Simulation summary

DFT-r2SCAN gives an O atom (bonded to 2 In and 2 Zn; to 2 In and 1 Zn without the defect; 3.18 Å from the defect) at interstitial H (charge +1; as a hydroxyl; nearest metals Zn at 2.3 Å, Zn at 2.3 Å, Zn at 2.5 Å, In at 2.6 Å and Ga at 2.9 Å) in am-InGaZnO4 (remark: such values missed their lab check; a learned potential made the glass) a ¹⁷O quadrupolar coupling constant C_Q of 3.00 MHz and an asymmetry parameter η of the electric field gradient tensor of 0.39.
DFT-r2SCAN gives an O atom (bonded to 2 In and 1 Ga at 1.81 to 2.12 Å) in In-Ga-Zn oxide (amorphous, 1:2:1 metal atomic ratio) (quenched, defect-free, sample ID 1) (remark: such values missed their lab check; a learned potential made the glass) a ¹⁷O quadrupolar coupling constant C_Q of 4.25 MHz and an asymmetry parameter η of the electric field gradient tensor of 0.80.